Computed values

| compound | space group | method | DOS within ~0.4 eV of EF [states/eV per atom] | spin polarisation in the vicinity of the Fermi level [%] | highest spin moment of any atom [μ_B] |
|---|---|---|---|---|---|
| Mn2PdPtTe8 | No. 12 | WC | 0.528 | -15.73 | 2.866 |